HSE06 gives erbium incorporated on the lithium sublattice in ferroelectric lithium tantalate (remark: this charge state isn't settled) a nearest-neighbor Er-O distance (charge state +2) of 2.16 Å and a magnitude of the Er displacement from its lattice site for defect charge +2 of 0.28 Å.

DD-RSH-CAM gives erbium incorporated on the magnesium sublattice in magnesium aluminum oxide spinel a nearest-neighbor Er-O distance (charge state +1) of 2.06 Å, a magnitude of the Er displacement from its lattice site for defect charge +1 of 0.00 Å, a nearest-neighbor Er-O distance (charge state -1) of 2.08 Å and a magnitude of the Er displacement from its lattice site for defect charge -1 of 0.13 Å.

HSE06 gives erbium incorporated on the magnesium sublattice in MgZnO₂ (space group Pmc2₁, orthorhombic) (atomically ordered alloy) a nearest-neighbor Er-O distance (charge state +1) of 2.11 Å and a magnitude of the Er displacement from its lattice site for defect charge +1 of 0.08 Å.